Computed values

At the SevenNet-0 (machine-learned potential) level, TaRuPd4 intermetallic (space group F-43m) (on the lattice of TaRuNi4) shows a longitudinal speed of sound in a polycrystal of 6.642 km/s, a transverse speed of sound in a polycrystal of 2.033 km/s and an elastic Debye temperature of 299.1 K. According to PBEsol, CoNiGa2 (space group P4mm) has a longitudinal speed of sound in a polycrystal of 5.365 km/s, a transverse speed of sound in a polycrystal of 2.490 km/s and an elastic Debye temperature of 368.2 K. According to HSE06, GeOTi3 (space group Pm-3m) (remark: doubtful) has a longitudinal speed of sound in a polycrystal of 6.935 km/s, a transverse speed of sound in a polycrystal of 4.174 km/s and an elastic Debye temperature of 573.6 K. According to PET-MAD-S 1.6 (machine-learned potential), AlIn3P2Sb2 (space group Amm2) has a longitudinal speed of sound in a polycrystal of 4.273 km/s, a transverse speed of sound in a polycrystal of 2.312 km/s and an elastic Debye temperature of 251.2 K. At the r2SCAN level, manganese gallium silicide (Mn3Ga2Si) (space group Cmmm) shows a longitudinal speed of sound in a polycrystal of 5.667 km/s, a transverse speed of sound in a polycrystal of 3.274 km/s and an elastic Debye temperature of 462.0 K. According to r2SCAN, rock-salt neptunium nitride (remark: doubtful) has a longitudinal speed of sound in a polycrystal of 4.144 km/s, a transverse speed of sound in a polycrystal of 1.839 km/s and an elastic Debye temperature of 248.9 K. According to MACE-MPA-0 (machine-learned potential), PdCu4Ga intermetallic (space group F-43m) has a longitudinal speed of sound in a polycrystal of 4.189 km/s, a transverse speed of sound in a polycrystal of 1.895 km/s and an elastic Debye temperature of 268.4 K. According to LDA, ordered Mg0.5Cd0.5 (space group R-3m) has a longitudinal speed of sound in a polycrystal of 4.034 km/s, a transverse speed of sound in a polycrystal of 2.005 km/s and an elastic Debye temperature of 247.0 K. At the PBEsol level, Nb2FeIr3 (space group Cmmm) shows a longitudinal speed of sound in a polycrystal of 5.604 km/s, a transverse speed of sound in a polycrystal of 3.058 km/s and an elastic Debye temperature of 417.4 K. At the MACE-MPA-0 (machine-learned potential) level, CsCl-type neptunium monotelluride shows a longitudinal speed of sound in a polycrystal of 3.148 km/s, a transverse speed of sound in a polycrystal of 1.738 km/s and an elastic Debye temperature of 193.5 K. At the PET-OMat-S (machine-learned potential) level, Y2PdAg (space group Fm-3m) (on the lattice of Sc2PdAg) shows a longitudinal speed of sound in a polycrystal of 4.896 km/s, a transverse speed of sound in a polycrystal of 2.004 km/s and an elastic Debye temperature of 252.2 K. At the PBEsol level, In3Y4Fe2 (space group P2/m) shows a longitudinal speed of sound in a polycrystal of 4.089 km/s, a transverse speed of sound in a polycrystal of 2.230 km/s and an elastic Debye temperature of 262.4 K. According to optPBE-vdW, cobalt copper phosphide (CoCuP) (space group F-43m) (on the lattice of CoCuAs) (remark: doubtful) has a longitudinal speed of sound in a polycrystal of 4.427 km/s, a transverse speed of sound in a polycrystal of 2.499 km/s and an elastic Debye temperature of 339.7 K. According to PET-OMat-S (machine-learned potential), Co2GaGe (space group Fm-3m) (on the lattice of Co2AlGe) has a longitudinal speed of sound in a polycrystal of 5.202 km/s, a transverse speed of sound in a polycrystal of 2.380 km/s and an elastic Debye temperature of 349.9 K. According to AM05, pyrite-type PbO2 (space group Pa-3) has a longitudinal speed of sound in a polycrystal of 4.691 km/s, a transverse speed of sound in a polycrystal of 2.403 km/s and an elastic Debye temperature of 340.8 K. At the MACE-MPA-0 (machine-learned potential) level, LiAg3 intermetallic (space group Pm-3m) (on the lattice of PtAg3) shows a longitudinal speed of sound in a polycrystal of 3.466 km/s, a transverse speed of sound in a polycrystal of 1.728 km/s and an elastic Debye temperature of 223.5 K.